DFT results

Compound & Symmetry & Functional & Remark & Result \\
\hline
KUS$_{2}$ & #166 & r²SCAN+rVV10 & - & bare plasma frequency ω$_{pl}$ 0.99 eV; RMS Fermi velocity 3.21 ×10⁵ m/s; bulk resistivity × electron mean free path 182 ×10⁻¹⁶ Ω m²; ω$_{p}$,min 0.37 eV; largest principal plasma frequency 1.18 eV; product of resistivity and electron mean free path along the most favourable axis 128 ×10⁻¹⁶ Ω m² \\
Y$_{2}$PdZn$_{3}$Ga$_{4}$ & #115 & r2SCAN & metallic, and in good metals electrons carry most of the heat & bulk modulus divided by modulus of rigidity 2.39; compressional wave velocity 4.55 km/s; sound velocity v$_{T}$ (shear mode) 2.36 km/s; mean acoustic wave velocity 2.64 km/s; Debye temperature T$_{D}$ 300 K; minimum lattice thermal conductivity 0.75 W/mK \\